According to r²SCAN, Zn substituting for Si in HfCu2Si2 in I4/mmm (1 in 10) has an average DOS within approximately ±0.4 eV of the Fermi level of 0.198 states/eV per atom. According to r²SCAN, a neutral vacant Ge site (VGe) in Fe₂Co₃Ge in P3̄m1 (36-atom cell) has a largest local magnetic moment (spin contribution) of 3.078 Bohr magnetons. At the LDA level, a Mo₂Ni(101) slab in I4/mcm (3.7 Å film) shows a WF of 4.75 eV. At the GGA-PBEsol level, a ZrNiGe(001) slab in P4/nmm (12.8 Å film) shows an average DOS within approximately ±0.2 eV of the Fermi level of 0.475 states/eV per atom. According to GGA-PBEsol, W3PN2 in R32 has an E_f of -0.10 eV per atom. According to GGA-PBEsol, the (010) surface of InGa4As4Sb in Cm (8.2 Å film) has an E_vac − E_CBM of 3.97 eV. At the LDA level, a BeHgS₂(112̄0) slab in R3m (9.3 Å film) shows an E_vac − E_CBM of 4.50 eV. According to GGA-PBEsol, an In₂GaTe₂Se(100) slab in Imm2 (8.4 Å film) (remark: doubtful) has a WF of 4.55 eV.